Simulation summary

Calculations on the transition state of the gas-phase reaction WF6 + Si(NH2)4 → W(NHSi(NH2)3)F5 + HF (singlet path; second reactant: a molecular model of an amino group; surface modeled: silicon nitride) with ωB97X-D3(BJ) (remark: another of the model's groups binds in the highest saddle, which may lie too low) yield a distance between the W and F atoms of the bond being broken of 2.33 Å, an order of the breaking tungsten-fluorine bond from Mayer analysis of 0.39, a distance between the H and N atoms of the bond being broken of 1.29 Å, an order of the breaking hydrogen-nitrogen bond from Mayer analysis of 0.41, a d(W–N) of the forming bond of 2.14 Å and a BO_Mayer(W–N) of the forming bond of 0.77.

With transition-state theory on rev-vdW-DF2//r²SCAN+rVV10, we obtain for HfCl4 adsorbed on a full inhibitor layer of aniline (bound by aniline + OH* → C6H6N* + H2O; 2.3 per nm²) on m-ZrO2(-111) hydroxylated with 4.5 bridging OH nm⁻² (surface cell area 1.33 nm², p = 10 Pa) (remark: not checked against measurements; with estimated vibrations) a log10(equilibrium coverage) of the molecularly adsorbed species at 250 °C, as a fraction of sites and with reactions neglected of -2.4.

Calculations on an In atom (bonded to 5 O; 3.65 Å from the defect) at an O vacancy (charge 0; the missing O was bonded to 1 In, 1 Ga and 1 Zn; nearest metals Ga at 1.6 Å, In at 2.4 Å, Zn at 2.5 Å, Zn at 2.8 Å and In at 3.0 Å) in a-InGaZnO4 cooled at a rate of 270 × 10¹² K/s with HSE06 on r²SCAN geometries (remark: such values missed their lab check, which had only other elements; a learned potential made the glass; it may ionize in a larger cell; the sign means little, as η is near 1) yield a ¹¹⁵In nuclear quadrupole coupling constant (C_Q) of -183 MHz.

Calculations on HfCl4 adsorbed on the α-quartz SiO2(0001) surface bearing 9.7 F atoms per nm² (adsorbed without dissociation, 0.70/nm²) with CCSD(T)-corrected RPA+rSE//r²SCAN+rVV10 (remark: not checked against measurements) yield an adsorption energy (negative if bound) of -0.38 eV.

With RPBE//rev-vdW-DF2, we obtain for SiF* → F* + Si* on Si-terminated IrSi(011) (b < a < c setting) an ETS − EIS, with the adsorbed reactant as initial state of 0.81 eV.

With optB86b-vdW, we obtain for an antiparallel bilayer of WSi2N4 midway between AbBcBbA BaAcAaB and AbBcBbA CbBaBbC stacking (sites lettered from the bottom, anions in capitals) (remark: not checked against measurements; sensitive to the choice of valence shells) an energy relative to AbBcBbA BaAcAaB stacking of 32.38 meV per unit cell and a spacing of the atomic planes bounding the van der Waals gap of 3.081 Å.

With rev-vdW-DF2//r²SCAN+rVV10, we obtain for the reaction [CH3S]* + Hf(NMe2)4 → NMe2* + [CH3S]Hf(NMe2)3 (Hf(NMe2)4 = tetrakis(dimethylamido)hafnium) at a full inhibitor layer of methanethiol (bound by MeSH → CH3S* + ½ H2; 8.1 per nm²) on clean tungsten (110) surface (surface cell area 1.48 nm²) (remark: not checked against measurements; from a constrained structure, not a true saddle) a ΔETS (vs. separated reactants) of 4.78 eV and an energy barrier with respect to the adsorbed state of 5.41 eV.

With RPBE, we obtain for S replacing Si in α-molybdenum disilicide (remark: not checked against measurements) a defect relaxation volume of 1.1 Å³, a slope of the defect formation energy versus biaxial strain in the (001) plane (tensile positive) of -46 meV/% and a strain derivative of the defect formation energy under uniaxial tension along [100] of -17 meV/%.

Calculations on the etch step (*Si)2(*SiF)GeF → the surface without it + GeF2(g) (GeF2 leaving, with its neighbour's F) on Si0.5Ge0.5(100)-(2×1), with one F on each dimer atom (starting geometry around one Ge atom: Ge-F bond of 1.74 Å, Ge-Si bonds of 2.40, 2.41 and 2.46 Å, in a cell of 1.22 nm²) with rev-vdW-DF2//r²SCAN+rVV10 (remark: r2SCAN+rVV10 missed its lab check on barriers; for the first to leave a perfect terrace; one random arrangement of the alloy; the products lie above the transition state; the saddle covers only part of the step) yield a ΔE‡ of 1.61 eV.

Calculations on the reaction MoO2I2(g) + 3 BH3(g) → Mo(s) + BHI2(g) + 2 BH2OH(g) + H2(g) with ωB97M(2) with measured sublimation enthalpies (remark: the same calculation in ωB97M-V missed its lab check) yield an enthalpy of reaction at 298 K of -3.92 eV.

Calculations on a Ga atom (neighbours O at 1.84, 1.85 and 1.87 Å; nearest metal Zn at 2.91 Å; 1.74 Å from the defect) with the most spin in its sphere at an O vacancy (charge +1; the missing O was bonded to 1 Ga and 3 Zn; nearest metals Ga at 1.7 Å, Zn at 1.9 Å, Zn at 2.5 Å, Zn at 2.7 Å and Ga at 3.2 Å) in amorphous Ga-Zn-O with Ga:Zn = 1:5 with LAK on r²SCAN geometries (remark: not checked against measurements; a learned potential made the glass; the isotropic part lacks core polarization; this form is never the stable one in HSE06) yield an a_iso for ⁶⁹Ga of 2098 MHz, a gallium-69 principal hyperfine value of least magnitude of 2024 MHz, a ⁶⁹Ga HFC tensor principal value of intermediate magnitude of 2025 MHz and a largest-magnitude principal value of the ⁶⁹Ga hyperfine tensor of 2244 MHz.

With RPBE, we obtain for an isolated Cu adatom at an Si-alloyed B-type step edge on Cu(111) (Si in alternate edge sites) (remark: the same calculation in r2SCAN+rVV10 missed its lab check on barriers; the added element's arrangement is assumed) an upper-terrace surface diffusion activation energy, hop mechanism of 0.108 eV, an edge-diffusion activation barrier at the lower step edge (hop mechanism) of 0.461 eV, an Ea for step descent by hopping (initial state at the upper step edge) of 0.223 eV, an EES (hopping), descent saddle relative to terrace saddle of 0.142 eV, an activation energy for step descent via the exchange mechanism, starting at the upper edge of 0.246 eV and an Ehrlich–Schwoebel barrier for exchange (step-descent saddle energy minus terrace saddle energy) of 0.164 eV.